Calculated properties

With rSCAN, we obtain for Y2Rh4AlGa3 in Amm2 (remark: doubtful: it includes the strain energy of another functional's geometry) a mixing energy relative to YRh2Ga2 and YRh2Al2 in the I4/mmm structure of -5.638 meV atom⁻¹.
Calculations on InNiTi in P63/mmc, no. 194 with DFT-PBEsol yield a lowest Γ-point phonon frequency excluding acoustic modes (imaginary reported as negative) of 68.50 cm⁻¹, a phonon contribution to the basal-plane electrical resistivity at 300 K of 85.69 uOhm cm, a c-axis electron-phonon resistivity at 300 K of 24.50 uOhm cm, an electron-phonon coupling constant λ of 0.793 and an average distance an electron travels between collisions at 300 K of 2.801 nm.
With DFT (LDA), we obtain for BGaHfTi2 in P4/mmm, no. 123 a DOS within ~0.2 eV of E_F of 0.650 states/eV per atom.
With DFT (r2SCAN), we obtain for Mg3Au2Ag in P4/mmm a formation energy from the elements of -0.5 eV atom⁻¹.
With DFT (LDA), we obtain for AlBCr2 in P63/mmc, no. 194 a volume per atom of 11 Å^3/atom.
With GFN1-xTB (tight binding), we obtain for O5SeTi6 in P-62m, no. 189 (+2% biaxial strain in the (10-10) plane) a lowest Γ-point phonon frequency excluding acoustic modes (imaginary reported as negative) of -150.2 cm⁻¹.
With DFT (r2SCAN), we obtain for OSb2Sr4 in I4mm, no. 107 (+2.4% biaxial strain in the (001) plane, other dimensions held) a lowest Γ-point phonon frequency excluding acoustic modes (imaginary reported as negative) of 50.52 cm⁻¹, an orientationally averaged electronic relative permittivity ε_r,∞ of 7.108 and a n_∞ (orientational average) of 2.666.
Calculations on BiNOTh2 in P3m1, no. 156 with DFT (LDA) yield a DOS within ~0.2 eV of E_F of 0.285 states/eV per atom.
Calculations on As2B4PSb in Pmm2, no. 25 with MS1 (remark: doubtful) yield a directionally averaged hole effective mass (harmonic mean) of 0.282 mₑ.
With RPA@r²SCAN, we obtain for PSi in R-3m, no. 166 a formation energy from the elements of -0.2 eV atom⁻¹. In the lab, PSi (Cmc21) shows a formation enthalpy of -61.9 kJ/mol (298 K).
Calculations on Mo4Nb2W3 in P-3m1, no. 164 (+1% biaxial strain in the (0001) plane) with hybrid DFT (HSE06) yield a theoretical VBM–CBM gap of 0.0 eV.
Calculations on Cl2Pb2Te in R-3m, no. 166 with vdW-DF3-opt2 yield an electron band mass of 0.23 mₑ.
Calculations on NbS3TeZr in P3m1, no. 156 with HSE06+D3(BJ) yield a lowest Γ-point phonon frequency excluding acoustic modes (imaginary reported as negative) of 39.33 cm⁻¹.
Calculations on ordered Cs0.2K0.4Rb0.4F in C2/m, no. 12 with DFT (r2SCAN) yield a lattice constant a of 13.17 angstrom, a b lattice parameter of 3.935 angstrom, a lattice parameter c of 9.677 angstrom, a density of 3.625 g/cm3, an avg. NN distance r_NN of 2.719 angstrom and a lattice parameter β (conventional cell) of 119.4 deg.
Calculations on BHg2LiSe4 in I-4, no. 82 (-1.5% biaxial strain in the (001) plane) with PET-MAD-S 1.6 (machine-learned potential) yield a strain-induced change in total energy of 2.558 meV atom⁻¹ and an average of the two in-plane principal stresses (tension taken as positive) of -1.183 GPa.
With PET-OMat-S (machine-learned potential), we obtain for Ag2MgS4Sn in P-42m, no. 111 (-3% biaxial strain in the (001) plane) a lowest Γ-point phonon frequency excluding acoustic modes (imaginary reported as negative) of 30.95 cm⁻¹.